H interstitial in 3:1:1 (In:Ga:Zn) amorphous In-Ga-Zn oxide, 168-atom sample no. 5, Fermi level at the conduction band minimum, against ½H2
functional: DFT-r2SCAN
remark: a learned potential made the glass; the activation energy is too high, to judge by measurements
ΔEf(min) + ΔEm(long-range) for charge state +1: -0.03 eV

zinc blende Al0.67Sc0.33N with Hf on 6.25% of the cation sites and compensating vacancies on 2.08% of the cation sites, stress-free, one quasi-random Al28Sc16Hf3N48 cell
functional: HSE06 on r2SCAN+rVV10 geometries
remark: not checked against measurements
ΔEv relative to wurtzite (anion alignment): 0.12 eV
LUMO level relative to the wurtzite phase's LUMO, aligned at the anions: -0.79 eV

wurtzite aluminum nitride in P6_3mc, vacancy–Y complex (V(Al)–Y(Al)), in its lowest form at each charge
functional: DFT-HSE06
remark: not checked against measurements
ΔE_form at ε_vol = -1.5% (hydrostatic), q = -3, EF at VBM: 333 meV
ΔE_form at ε_vol = +1.5% (hydrostatic), q = -3, EF at VBM: -344 meV
change in defect formation energy at -2% biaxial strain in the (001) plane for charge state -3, with the Fermi level at the VBM: 1663 meV
change in defect formation energy at +2% biaxial strain in the (001) plane for charge state -3, with the Fermi level at the VBM: -1772 meV
strain-induced shift in formation energy for the lowest-energy defect orientation, uniaxial stress along [100], -1% strain, q = -3, EF = E_VBM: 301 meV
strain-induced shift in formation energy for the lowest-energy defect orientation, uniaxial stress along [100], +1% strain, q = -3, EF = E_VBM: -340 meV

m-HfO2(001) with 7.6 bridging OH nm⁻², after F substitution of 1.9 OH nm⁻², reaction OH(surface) + 1/2 F2(g) → F(surface) + 1/2 O2(g) + 1/2 H2(g), 1.05 nm² cell
functional: rev-vdW-DF2//r2SCAN+rVV10
remark: not checked against measurements
mean energy of reaction for building up this coverage from zero: -0.72 eV

β-Si3N4(0001) surface terminated with 6.0 NH2 and 6.0 NH per nm², band of the rock of CH3 bonded to N (mixed with the antisymmetric N-C stretch of CH3 bonded to N; the 2nd highest in wavenumber of 3 such; 10 modes per cell) at the reacting site after the step N-H* + Hf(NMe2)4 → N-Hf(NMe2)3* + HNMe2, 1.5 nm² cell
functional: rev-vdW-DF2
remark: such values missed their lab check in r2SCAN+rVV10; the product may have lower forms
ω_harm (intensity-weighted mean): 1089 cm^-1

reaction Mo(C6H6)2* → Mo(cyclo[CCHCHCHCHCH])(C6H6)* + H* on Mo(110) precovered with 1.1 C6H6 per nm², 1.75 nm² cell
functional: optB88-vdW//rev-vdW-DF2
remark: the same calculation in rev-vdW-DF2 missed its lab check on clean surfaces' barriers; any barrier to entering the layer is left out
ETS relative to the gas-phase reactant: -0.81 eV

a-GaZnO (Ga:Zn = 1:1), Zn atom (bonded to 4 O; 3.22 Å from the defect) at an O vacancy (charge 0; the missing O was bonded to 3 Ga; nearest metals Ga at 1.5 Å, Ga at 1.7 Å, Ga at 2.7 Å, Zn at 3.1 Å and Zn at 3.2 Å)
functional: DFT-r2SCAN
remark: such values missed their lab check; a learned potential made the glass
⁶⁷Zn quadrupole coupling constant (C_Q): -25.7 MHz
ηQ: 0.66

(0001)-oriented α-Al2O3 with a hydroxylated surface, 15.3 bridge-bonded OH per nm², reaction O-AlEt2* + H2O → O-AlEt(OH)* + C2H6 (co-reactant's ligand exchange; following O-H* + AlEt3 → O-AlEt2* + C2H6; the grafted Al is bonded to one O and one OH of the surface), 1.37 nm² cell
functional: HSE06-D3(BJ)//r2SCAN+rVV10
remark: not checked against measurements
E_ads before reaction (negative = bound): -0.66 eV
E(separated products) − E(separated reactants): -1.67 eV
energy of reaction from isolated reactants to adsorbed products, before any product desorbs: -1.99 eV
desorption energy E_des (gaseous product): 0.32 eV

a-InGaZnO4 at a low density of 5.24 g/cm³, O atom (bonded to 2 In and 1 Ga; 3.54 Å from the defect) at an O vacancy holding two H (charge +2; as one H on metal and a hydroxyl; the missing O was bonded to 2 Ga and 2 Zn; nearest metals Ga at 1.8 Å, Ga at 1.9 Å, Zn at 2.6 Å, Zn at 3.4 Å and Zn at 3.6 Å)
functional: HSE06 on r2SCAN geometries
remark: such values missed their lab check; a learned potential made the glass; includes a lasting rearrangement of the glass
¹⁷O NMR quadrupolar coupling parameter C_Q: 5.93 MHz

zincblende aluminum phosphide, W replacing Al (W(Al)), charge +1, 2 unpaired electrons
functional: DFT-r2SCAN
off-centre shift of tungsten relative to the lattice site: 0.00 Å

SiHBr2(a) → SiBr2(a) + H(a) on the Si-terminated (10-12) face of NbSi2
functional: optB88-vdW//rev-vdW-DF2
remark: the same calculation in rev-vdW-DF2 missed its lab check
activation energy (Ea) relative to the adsorbed reactant state: 0.24 eV

aluminum substituted for tungsten in a stack of amorphous SiO2 sandwiched between W(110) electrodes with 1.8 extra oxygen atoms per square nanometer, in the electrode's outer plane at interface 1, at a site bonded to 2 O + 8 W, 8.8×10¹³ per cm²
functional: DFT-HSE06
remark: one site in one model; only its sign was checked against measurements
electron Schottky barrier shift (positive if the effective work function rises): 0.05 eV

C (carbon) in Fd-3m
functional: DFT-r2SCAN
highest phonon frequency ν_max: 40.4 THz
speed of sound of the slow TA branch averaged over all directions: 12.1 km/s
speed of sound of the fast TA branch averaged over all directions: 12.7 km/s
directionally averaged longitudinal sound velocity: 18.3 km/s

RuAl (ruthenium aluminide) in Pm-3m, Zr_Ru at the unstable stacking fault (USF) of the [001](110) slip system
functional: DFT-r2SCAN
remark: not checked against measurements; the reference site may not be converged; this method probably overstates the magnetism; the straight path's top, though a path that relaxes sideways is lower
E_seg at the site nearest the fault plane, negative for binding: -0.412 eV

substitutional defect Mg_Ga in an unsupported GaS sheet one monolayer thick
functional: r2SCAN+rVV10
remark: a lower bound, as the guest's own compounds aren't counted; not checked against measurements
formation energy of the neutral defect (Ga-rich, Mg from hcp Mg): 0.16 eV
formation energy of the neutral defect (S-rich, Mg from hcp Mg): -1.31 eV

interstitial N at the metastable form of the coincidence interface of Si-terminated NiSi2(111) with N-terminated TiN(111), one solute atom per 0.88 nm², matched at 7:12 surface cells, rotated by 10.9°, TiN strained by -2.8% and -2.8%
functional: DFT-r2SCAN
remark: this method missed its lab check; an idealized interface, with no sites tried inside the TiN; the clean interface may be only metastable; the conductor would break within itself first; the fracture surfaces are metastable
solute-induced change in the work of separation per solute atom in the Rice-Wang model, solute on the TiN side after fracture (negative = embrittling): 0.59 eV
ΔW_sep (solute on the TiN fracture surface): 0.11 J/m^2

wurtzite GaN in P63mc, interstitial Ti, net spin 0 μB at charge +4 and 1 μB at charge +3
functional: DFT-r2SCAN
remark: such energies were too low in their lab check
vertical emission energy for recombination of a conduction band electron with the defect in charge state +4: 1.29 eV
E_opt (vertical), hole photoionization to the valence band from charge +4: 1.07 eV

CNH* → CN* + H* on Co/Si-terminated CoSi(100)
functional: RPBE//rev-vdW-DF2
remark: not checked against measurements
ΔE of reaction with adsorbates at infinite separation: 0.50 eV

N on O's site in amorphous In-Ga-Zn oxide (In:Ga:Zn = 1:2:1), charge -1, as a nitride ion, with N bonded to Ga at 1.84 Å, Ga at 1.87 Å, Ga at 1.88 Å, Zn at 2.08 Å
functional: DFT-r2SCAN
remark: a learned potential made the glass
highest harmonic vibrational frequency of the defect atoms (host fixed): 782 cm^-1
net atomic charge of that N from Bader analysis: -1.65 e

Cu (copper) in Fm-3m, random substitution of copper by aluminum, 5.8 per 100 lattice sites
functional: LDA on PBEsol geometries
density of states at the Fermi level: 0.29 states/(eV atom)

reaction RuO(dmbd)* → RuO* + dmbd* on Ru(10-15), dmbd: 2,3-dimethylbutadiene
functional: rev-vdW-DF2
length of the breaking Ru-C bond in the transition state: 3.59 Å
ν‡ (magnitude of the imaginary frequency, fixed slab): 39 cm^-1
net Bader charge on the adsorbate in the activated complex: -0.98 e
ZPE correction to the forward barrier: -0.01 eV

InGaZnO4 (R3m) with Zr on 11.1% of the Zn sites (1.4×10²¹ cm⁻³), crystal with Ga and Zn in separate layers, periodic array of neutral dopants, at the undoped r2SCAN lattice, no spin-orbit coupling
functional: LAK on r2SCAN geometries
remark: the same calculation in HSE06 missed its lab check
εF − εv: 3.950 eV
optical band gap widening: 1.975 eV
electron optical effective mass: 0.631 m_e
ωp (unscreened): 2.44 eV

gas-phase dissociation CuCp(thf) → CuCp + THF, thf: tetrahydrofuran
functional: r2SCAN-D4//ωB97X-D3(BJ)
remark: not checked against measurements
energy required to break the bond at T = 0 K: 1.31 eV

aqueous conversion of [Al(C6H5O7)(OH)(H2O)2]⁻ (octahedral, singlet, ligand bound by 1 alcohol OH and 2 carboxyl O, protonated at coordinated alcohol O) to [Al(C6H5O7)(OH)(H2O)]⁻ (trigonal bipyramidal, singlet, ligand bound by 1 alcohol O and 2 carboxyl O, protonated at carboxyl O), balanced by liquid water; ligand, in any protonation state: citrate
functional: r2SCAN-D4/SMD//B3LYP-D4 with no outer waters
remark: not checked against measurements
standard Gibbs energy difference (products − reactants) at 25 °C: 9.8 kJ mol⁻¹